| Crystal | Space group | Case | Functional | Remark | Density of states within about 0.2 eV of the Fermi level [states/eV per atom] |
|---|---|---|---|---|---|
| orthorhombic niobium tungsten titanium oxide (Nb₂WTiO₈) | #65 | (1 0 0)-oriented surface, 3.4 Å thick | r2SCAN+D3(BJ)-ATM | doubtful | 0.506 |